First-principles data

- N penetration into stepped Ir(211), 1.4 N/nm², most stable site at depth ≤ 2.15 Å → most stable site at 2.15–4.3 Å depth: r2SCAN+rVV10 + harmonic transition-state theory on rescaled rev-vdW-DF2 geometries and vibrations log10 of the rate constant in s⁻¹ (200 °C) -18.3, log10 of the rate constant in s⁻¹ (300 °C) -12.8, log10 of the rate constant in s⁻¹ (400 °C) -9.0
- hexagonal gallium mononitride, missing Ga atom paired with Mg replacing Ga (VGa–MgGa), charge -1, spin 3/2, about C1 symmetry, nucleus: Ga with 4 N at 1.93 to 1.95 Å, 3.85 Å from the atom with the most spin: r2SCAN on HSE06 geometries quadrupole coupling eQVzz/h of ⁶⁹Ga 10.4 MHz, net spin on the atom (in its Voronoi cell) -0.005 electrons
- diamond cubic elemental silicon, substitutional Cl impurity (ClSi): G0W0@r2SCAN + r2SCAN relaxation energies (remark: not converged with the cell's size; not checked against measurements) transition level above valence band (+1/0) 0.91 eV
- Cu (copper) (No. 225), shear plane (001), shear direction [110], remaining stresses zero: r2SCAN true shear stress (at 1.4% shear strain) 1.28 GPa, true shear stress (at 3.5% shear strain) 3.13 GPa, true shear stress (at 7% shear strain) 5.86 GPa, true shear stress (at 10.5% shear strain) 7.94 GPa, true shear stress (at 14% shear strain) 9.27 GPa
- F⁻-induced Si–Si bond scission in the silicon model cluster SiF₃–SiH₃ in water, 3 extra explicit H2O, [etchant] = 1 M, associative pathway: B3LYP-D4/C-PCM (remark: this method missed its lab check) Gibbs energy rise at 25 °C (between the two points that set ωB97M-V's barrier) 94.7 kJ/mol
- B-ditantalum pentoxide, Zn replacing Ta (ZnTa): G0W0@r2SCAN + r2SCAN relaxation energies (remark: the host's gap is unsure; the carriers probably lie mostly on the host's atoms; not converged with the cell's size; not checked against measurements) transition level above valence band (+2/+1) 1.03 eV
- low-density amorphous InGaZnO₄ (4.75 g/cm³), O atom (bonded to 2 In and 2 Ga at 1.86 to 2.19 Å), no defects, quench #5: r2SCAN with semicore states (remark: such values missed their lab check; a learned potential made the glass; the sign means little, as η is near 1) quadrupole coupling C_Q of ¹⁷O -2.31 MHz
- ZrHCl₂ + Cl⁺ + 2e⁻ channel in the electron ionization of gas-phase ZrHCl₃: CCSD(T)//ωB97X-D3(BJ) (remark: not checked against measurements) thermochemical threshold energy at 0 K 18.00 eV
- wurtzite AlN with Hf on 6.25% of the cation sites and compensating vacancies on 2.08% of the cation sites, stress-free, one quasi-random Al44Hf3N48 cell, lowest unconstrained path found for polarization reversal in 48 formula units: HSE06 on r2SCAN+rVV10 geometries computed band gap (at the transition state) 3.8 eV
- ZnEt2 adsorbed on diamond(100)-(2×1), with one H on each dimer atom, molecular adsorption, coverage 0.99 nm⁻²: r2SCAN+rVV10 deformation energy of the surface 0.00 eV, deformation energy of the adsorbate 0.01 eV, interaction energy of the deformed adsorbate and surface -0.51 eV, nonlocal dispersion term of the adsorption energy -0.38 eV
- the gas-phase dissociative electron attachment e⁻ + ReMe4 → ReMe3⁻ + CH3: r2SCAN-D4//ωB97X-D3(BJ) (remark: not checked against measurements) thermochemical threshold energy at 0 K 2.26 eV
- two-atom system of uncharged Sb and Pt in free space, lowest-energy state found, classical scattering from the repulsive branch, Sb incident on Pt at rest, as a function of laboratory energy: scalar-relativistic r2SCAN (remark: not checked against measurements) nuclear stopping cross section (at 162 eV) 437 eV Å², nuclear stopping cross section (at 487 eV) 874 eV Å², nuclear stopping cross section (at 1624 eV) 1690 eV Å², nuclear stopping cross section (at 4872 eV) 2850 eV Å²